{"compound": "GaAlAsSb", "space_group": "Pmm2", "system": "-1.5% biaxial strain in the (001) plane", "method": "r2SCAN meta-GGA", "volume [Å³ per atom]": 25.5}
{"compound": "Na3HgF6", "space_group": "R3", "system": "at 8 GPa", "method": "r2SCAN meta-GGA", "volume [Å³ per atom]": 12.4}
{"compound": "GaPt2Hf", "space_group": "P63/mmc", "system": "+1.5% isotropic strain within the (11-20) plane", "method": "r2SCAN meta-GGA", "volume [Å³ per atom]": 17.3}
{"compound": "rhombohedral NiF3", "space_group": "R-3c", "method": "HSE06 hybrid DFT", "volume [Å³ per atom]": 11.3}
{"compound": "Rb2TeS2", "space_group": "Cmc21", "method": "PET-OMAD-S+D3(BJ) (machine-learned potential)", "volume [Å³ per atom]": 28.3}
{"compound": "ordered Ga0.5Al0.5N", "space_group": "P4/nmm", "method": "MACE-MPA-0 (machine-learned potential)", "volume [Å³ per atom]": 9.0}
{"compound": "NiRu2Mo", "space_group": "P4/mmm", "method": "r2SCAN meta-GGA", "volume [Å³ per atom]": 13.2}
{"compound": "kesterite ZnCu2GeS4", "space_group": "I-4", "system": "+1% isotropic strain within the (100) plane", "method": "GGA-PBEsol", "volume [Å³ per atom]": 18.3}